compound	space group	functional	p-type doping limit relative to the valence band maximum [eV]	n-type doping limit below the CBM [eV]
CsCuPdS5	P21/m	the study of doping limits (r2SCAN+rVV10, against HSE06's band edges)	0.20	0.78